Calculated properties

the Σ67 (972)[-111] symmetric tilt grain boundary in fcc Rh was studied in PBEsol + Landauer transport (remark: the same calculation in r2SCAN missed its lab check), where its area-specific resistance equals 0.366 fΩ m², its mean electron reflection probability equals 45.7 % and its G/A (Landauer) equals 1.247 ×10¹⁵ S/m².